Crystal; Symmetry; Case; Functional; Result
WPt₆Ti₅; Cmmm, #65; on the lattice of WRu6Ti5; HSE; N(E) within ~0.4 eV of EF 0.609 states/eV per atom
gamma-trititanium pentaoxide; -; -3.6% uniaxial strain along [100], other dimensions held; GFN1-xTB (tight binding); "N(E) within ~0.4 eV of EF 1.325 states/eV per atom; elastic strain energy 8.572 meV atom⁻¹; σ (uniaxial, tension positive) -8.660 GPa"
ZrAuIn; P-42m, #111; -; GGA-PBEsol; "N(E) within ~0.4 eV of EF 0.605 states/eV per atom; relative energy E_rel (reference: F-43m ordering) 250.2 meV atom⁻¹"
FeCoSi; Pnma, #62; +1.2% biaxial strain in the (010) plane; N12; "N(E) within ~0.4 eV of EF 1.194 states/eV per atom; spin polarization P close to the Fermi level -29.16 %; largest local spin magnetic moment μ_spin 1.402 μB"